{"formula": "a-HfO2 between two Ti3AlC(001) contacts", "case": "Al atom (bonded to 1 N at 1.84 Å and 7 Ti at 2.79 to 3.17 Å; bonded to the added N; in the electrode's outer plane) at N on O's site (1.6 Å into the amorphous HfO2 from the electrode's outer plane) in a stack", "xc": "r²SCAN ΔSCF", "remark": "atoms' shifts narrowly missed their lab check; one small model of the interface; the stack's own moments are left out", "Fermi-level-referenced Al 2p binding energy (calibrated with one measured line) [eV]": 72.45}
{"formula": "HfO2 on InGa3Zn2O8 (both amorphous)", "case": "added Al atom (bonded to 5 O at 1.80 to 1.94 Å; 1.2 Å into the amorphous InGa3Zn2O8 from the interface) at Al on Ga's site with added H (charge +1; 1.4 Å into the amorphous InGa3Zn2O8 from the interface) in a stack", "xc": "PBEsol ΔSCF on HSE06 geometries", "remark": "atoms' shifts narrowly missed their lab check; one small model of the interface", "Al 2p BE vs. amorphous InGa3Zn2O8 VBM (calibrated to one measured line) [eV]": 72.81}
{"formula": "W(110)–amorphous Al2O3–W(110) junction with O added at an areal density of 6.2 nm⁻²", "case": "Al atom (bonded to 5 O at 1.81 to 1.95 Å; bonded to the added O; 3.0 Å into the amorphous Al2O3 from the electrode's outer plane) at interstitial O (1.3 Å outside the electrode's outer plane) in a stack", "xc": "r²SCAN ΔSCF", "remark": "atoms' shifts narrowly missed their lab check; one small model of the interface; the stack has a lower, rebuilt form; the oxide's binding energies are probably too high", "Fermi-level-referenced Al 2p binding energy (calibrated with one measured line) [eV]": 75.46}
{"formula": "a-Al2O3 between two TaN(001) contacts", "case": "Al atom (bonded to 6 O at 1.83 to 2.06 Å; 5.4 Å into the amorphous Al2O3 from the electrode's outer plane) in a stack", "xc": "PBEsol ΔSCF on r²SCAN geometries", "remark": "atoms' shifts narrowly missed their lab check; one small model of the interface; the stack has a lower, rebuilt form; the oxide's binding energies are probably too high", "Fermi-level-referenced Al 2p binding energy (calibrated with one measured line) [eV]": 76.41}
{"formula": "Mo(110)–amorphous Al2O3–Mo(110) junction with O added at an areal density of 6.2 nm⁻²", "case": "Al atom (bonded to 5 O at 1.79 to 2.01 Å and 1 Cl at 2.49 Å; bonded to the added Cl; 3.5 Å into the amorphous Al2O3 from the electrode's outer plane) at interstitial Cl (2.2 Å into the amorphous Al2O3 from the electrode's outer plane) in a stack", "xc": "PBEsol ΔSCF on r²SCAN geometries", "remark": "atoms' shifts narrowly missed their lab check; one small model of the interface; the stack has a lower, rebuilt form; includes a wider rearrangement of the stack; the oxide's binding energies are probably too high", "Fermi-level-referenced Al 2p binding energy (calibrated with one measured line) [eV]": 75.31}